formula & system & functional & remark & result \\
\hline
SrTiO$_{3}$ with the perovskite structure & Cc phase, epitaxially strained in the (001) plane to match SrRuO$_{3}$ & HSE06 on r2SCAN+rVV10 geometries & not checked against measurements; its symmetry isn't settled & calculated E$_{gap}$ 3.52 eV \\
the reaction CHNH* → CNH* + H* on Al-terminated RuAl(100) & - & RPBE//rev-vdW-DF2 & not checked against measurements & reaction energy at infinite separation of the adsorbed species 0.83 eV \\
B substituting for Si at the coincidence interface of C54 TiSi2(001) with Ti-terminated TiN(111) & substituting on the most open Si site, one solute atom per 1.38 nm², matched at 7:19 surface cells, rotated by 4.2°, TiN strained by -3.1% and -3.6%, with a the shortest axis and c the longest & DFT (r2SCAN) & not checked against measurements; an idealized interface, with no sites tried inside the TiN; the host has moments that may be an artifact; the interface was relaxed in a higher electronic state; the solute relaxes over 1 Å off that site & solute segregation energy, referenced to a substitutional site in bulk TiSi$_{2}$ (negative values favour segregation) -0.36 eV \\
amorphous InGaZn$_{4}$O$_{7}$ capped with amorphous Al$_{2}$O$_{3}$ & Al atom (bonded to 3 O at 1.72 to 1.77 Å and 1 F at 1.84 Å; bonded to the added F; 0.4 Å into the amorphous InGaZn4O7 from the interface) at an O vacancy with added 2 F (charge 0; 0.9 Å into the amorphous Al2O3 from the interface) in a stack & r2SCAN ΔSCF on HSE06 geometries & atoms' shifts narrowly missed their lab check; one small model of the interface; the frozen core made Al's shifts 12% off in test molecules & ΔE$_{B}$(Al 2p) relative to the same atom in the defect-free system 0.78 eV \\